When MnInGaAlO6 in P3m1, #156 is calculated with r2SCAN, the calculated E_gap is 0.5 eV.
When a (01-12)-oriented surface of Cs4(CN)I3 in R3m, #160 is calculated with r2SCAN, the E_surf is 0.1 J m⁻².
We ran r2SCAN+U on NiPd2O3 in Cm, #8 and found that its mean atomic volume is 11 Å3/atom.
We ran HSE06 on AlPO2S2 in P42/m, #84 and found that its calculated Eg^dir is 4.49 eV.
We ran r2SCAN on a (102)-oriented surface of Zr4V3CrAs4 in P21/m, #11 and found that its work function φ is 3.9 eV.
We ran r2SCAN on AuIn3As2Te2 in P-42m, #111 and found that its compression modulus is 30 GPa.
We ran r2SCAN+rVV10 on ZnGa2As2 in R-3m, #166 and found that its net magnetic moment μ is 0.0 μB per atom.
We ran r2SCAN on Zr3SiC2 in P63/mmc, #194 and found that its compression modulus is 176 GPa.
When MoSbS4 in P-1 is calculated with r2SCAN+rVV10, the formation energy from the elements is -0.6 eV per atom.
When Sc2Ta2N in P4/nmm, #129 is calculated with r2SCAN, the net magnetic moment μ is 0.0 μB per atom.
We ran r2SCAN on Ga2N in C2221, #20 and found that its mean atomic volume is 14 Å3/atom.
We ran r2SCAN on Co2GeSi in P21, #4 and found that its mean atomic volume is 11 Å3/atom.
We ran r2SCAN on a (110)-oriented surface of CNCl (cyanogen chloride) in Pmmn, #59 and found that its E_surf is 0.0 J m⁻².
When TaFe2AlC2 in P63/mmc, #194 is calculated with r2SCAN, the formation energy from the elements is -0.1 eV per atom.
When AlN (aluminum nitride) in Fd-3, #203 (start: HSE06) is calculated with GW (G₀W₀@HSE06), the calculated E_gap is 5.3 eV. Experimentally, AlN (phase not stated) has a band gap of 6.3 eV (5 K).
When BiCrGeO5 in P212121, #19 is calculated with r2SCAN+U+rVV10, the mean atomic volume is 12 Å3/atom.